DFT results

* an As dangling bond (backed by two Ga and one As) with added OH near the interface of Al2O3 on As-terminated GaAs(001), 1.2 Å into the GaAs from interface 2, the lower As-terminated (001) face of GaAs against Al2O3: HSE (remark: one site in one model; one charge is only metastable; a lower structure may be missing; the passivant also bonds to other atoms; a nearby site is lower; a lower state of another sort isn't counted; this method missed its lab check) thermodynamic charge-state transition energy (0/-1) from the valence band top of GaAs 1.27 eV